Calculated properties

Within r²SCAN+rVV10, glassy Si₀.₇Mg₀.₃O₀.₅₂N₀.₇₈ (remark: a learned potential made the glass) is found to have a minimum thermal conductivity κ_min at room temperature from the Cahill model of 1.4 W m⁻¹ K⁻¹, a Cahill minimum lattice thermal conductivity κ_min at high temperature of 2.0 W m⁻¹ K⁻¹, a P-wave velocity V_P of 8.44 km s⁻¹ and a transverse sound velocity v_t of 4.81 km s⁻¹.

amorphous Co57Fe28B15 was studied in r2SCAN (remark: a learned potential made the glass), where its mass density (ρ) equals 8.127 g/cc, its average coordination number equals 12.335, its average bond length equals 2.454 Å and its formation energy per atom (E_form) equals 0.025 eV per atom.

Re on In's site in amorphous InGaZnO4 (mean over sites) was studied in r2SCAN (remark: the same calculation in HSE06 failed its lab check; a learned potential made the glass; only 2 of 6 sites gave a value), where its (+1/0) CTL above the VBM equals 2.19 eV and its (+2/0) CTL above the VBM equals 2.16 eV.

Within r²SCAN+rVV10, amorphous Si₂₇.₁Sr₈.₃B₆.₃O₃₀.₉N₂₇.₄ (remark: a learned potential made the glass) is found to have a P-wave velocity V_P of 6.31 km s⁻¹ and a transverse sound velocity v_t of 3.52 km s⁻¹.

amorphous Ge30Sb19Sn12Te39 was studied in r²SCAN+rVV10 (remark: a learned potential made the glass; this method failed its lab check; its conductivities tend to be low), where its Allen-Feldman thermal conductivity at room temperature equals 0.163 W m⁻¹ K⁻¹ and its thermal diffusivity at room temperature equals 0.127 mm²/s.

amorphous La-Ti-Si-O (cation ratio La:Ti:Si = 39:37:24) was studied in r²SCAN+rVV10 (remark: a learned potential made the glass), where its mean Born effective charge (BEC) on lanthanum atoms equals 4.23 e, its mean Born effective charge (BEC) on oxygen atoms equals -2.29 e, its mean Born effective charge (BEC) on silicon atoms equals 3.40 e and its mean Born effective charge (BEC) on titanium atoms equals 4.49 e.

Within r²SCAN+rVV10, amorphous germanium-arsenic-selenium (13 at.% Ge, 38 at.% As and 49 at.% Se) (remark: a learned potential made the glass; this method failed its lab check; its conductivities tend to be low) is found to have a thermal conductivity at 100 K from Allen-Feldman theory of 0.139 W m⁻¹ K⁻¹, a thermal conductivity at 150 K from Allen-Feldman theory of 0.147 W m⁻¹ K⁻¹, a thermal conductivity at 200 K from Allen-Feldman theory of 0.151 W m⁻¹ K⁻¹, a thermal conductivity at 250 K from Allen-Feldman theory of 0.153 W m⁻¹ K⁻¹, a thermal conductivity at 400 K from Allen-Feldman theory of 0.156 W m⁻¹ K⁻¹ and a thermal conductivity at 500 K from Allen-Feldman theory of 0.156 W m⁻¹ K⁻¹.

Within r²SCAN+rVV10, amorphous Zr-Al-Hf-O (cation ratio Zr:Al:Hf = 48:32:20) (remark: a learned potential made the glass) is found to have a mass density (ρ) of 5.783 g/cc, a Young modulus of 148.566 GPa, a ⟨CN_cation⟩ of 5.915, an average bond length of 2.043 Å and a formation energy per atom (E_form) of -3.545 eV per atom.

Within r2SCAN, interstitial Na in amorphous Ga2O3 (mean over sites, Fermi level at the valence band's top, against bcc Na) (remark: the same calculation in HSE06 failed its lab check; a learned potential made the glass) is found to have a formation energy for q = +1 of -3.69 eV.

amorphous Hf-Al-Zr-O (cation ratio Hf:Al:Zr = 48:40:12) was studied in r2SCAN (remark: a learned potential made the glass), where its total dielectric constant (electronic + ionic) equals 15.969.

Within r²SCAN+rVV10, amorphous AlPO₄ (remark: a learned potential made the glass) is found to have a mean Born effective charge (BEC) on aluminum atoms of 2.83 e, a mean Born effective charge (BEC) on oxygen atoms of -1.58 e and a mean Born effective charge (BEC) on phosphorus atoms of 3.48 e.

Within r²SCAN+rVV10, amorphous Zn-Ga-O (cation ratio Zn:Ga = 66:34) (remark: a learned potential made the glass; this method failed its lab check; its conductivities tend to be low) is found to have a thermal conductivity at 600 K from Allen-Feldman theory of 0.847 W m⁻¹ K⁻¹.